Crystal  Symmetry  Theory  Remark  Result
Cr4Zn2CS  P-3m1  PBEsol+DMFT  not the ground state  largest long-lived d-shell local moment in the paramagnetic state 1.921 μ_B; instantaneous d-shell moment (maximum over sites) 2.756 μ_B; quasiparticle mass renormalisation 3.077
VFePd4  Cmmm  PBEsol+DMFT  -  largest long-lived d-shell local moment in the paramagnetic state 2.282 μ_B; instantaneous d-shell moment (maximum over sites) 2.618 μ_B